Computed values

Within PBEsol on HSE06 geometries, fluorine substituting for oxygen neighboring an oxygen monovacancy in polar orthorhombic HfO2 in Pca2_1, no. 29 (charge 0, spin 1/2, on the O site with 3 Hf at a mean 2.10 Å and the O site with 4 Hf at a mean 2.18 Å, about C1 symmetry, nucleus: Hf with 7 O at 2.04 to 2.27 Å, 3.49 Å from the atom with the most spin) (remark: hardly checked against measurements for such a metal; the electron may be partly the host's own; the orbital term is left out, and may be large; the isotropic part lacks core polarization) is found to have an isotropic ¹⁷⁷Hf hyperfine coupling a of 10.0 MHz and an axial ¹⁷⁷Hf hyperfine coupling b (A∥ = a + 2b) of 0.46 MHz.